DFT results

Calculations on V2Mn3Fe4Si3 (space group Imm2) with DFT (r2SCAN) yield a shear modulus of 161 GPa and a Young's modulus of 398 GPa. Calculations on Os2Nd Laves phase with DFT (r2SCAN) yield a volume of 18.7 Å³ per atom. Calculations on orthorhombic PtIr4OsTa3Y3Sb6 (100) (space group Pmm2) with DFT (r2SCAN) yield a surface energy of 1.69 J/m². Calculations on cubic perovskite NbBaO3 with DFT (r2SCAN) yield a shear modulus of 99 GPa and a Young's modulus of 253 GPa.